| compound | functional | remark | activation energy (Ea) relative to the adsorbed reactant state [eV] |
|---|---|---|---|
| the reaction MoO(Cp)* → MoO* + (Cp)* on Mo(321) | optB88-vdW//rev-vdW-DF2 | the same calculation in rev-vdW-DF2 missed its lab check | 0.42 |
| decomposition of CHNH2* into CHNH* and H* over the Mo/Si-terminated (110) facet of MoSi2 in its tetragonal phase | optB88-vdW//rev-vdW-DF2 | the same calculation in rev-vdW-DF2 missed its lab check | 0.98 |